First-principles data

Compound & Symmetry & Theory & Elastic constant C$_{11}$ [GPa] & Elastic constant C$_{12}$ [GPa] & Elastic constant C$_{13}$ [GPa] & Elastic constant C$_{22}$ [GPa] & Elastic constant C$_{23}$ [GPa] & Elastic constant C$_{33}$ [GPa] \\
\hline
MgNb$_2$Co$_3$Sb$_3$ & Cc & DFT-r2SCAN & 258 & 86.3 & 93.5 & 256 & 96.6 & 249 \\
Pd$_5$Cu$_6$Au & Cmmm & DFT-r2SCAN & 280 & 74.9 & 161 & 281 & 161 & 193 \\
Fe$_3$Pd$_3$Pt$_2$ & Pmmm & DFT-r2SCAN & 254 & 177 & 166 & 258 & 162 & 280 \\
La$_{10}$Bi$_8$O$_{27}$ & P1 & DFT-r2SCAN & 139 & 48.4 & 46.7 & 79.5 & 40.9 & 92.5 \\